Calculated properties

UZr$_2$B$_6$ (space group #191) by PBE => density 8.46 g/cm³, cohesive energy 7.11 eV/atom, states at Fermi level 0.40 per eV per atom